Simulation summary

formula	space group	system	method	remark	highest potential energy of any trajectory frame, referenced to the ideal crystal [eV]
Si	No. 227	Si knock-on, PKA coordinated by 4 Si, 144-atom supercell, 0 K, recoil direction [-1 0.03 0.54], 40° from the direction to a bonded neighbor, impact parameter 1.1 Å with the Si atom 3.7 Å ahead, single trajectory, PKA energy 24.8 eV	RPBE on r²SCAN geometries	not checked against measurements	18.47